First-principles data

r2SCAN+rVV10 gives ZnBeSi2N4(010) surface (space group Pc, No. 7) a surface energy σ of 2.6 J/m².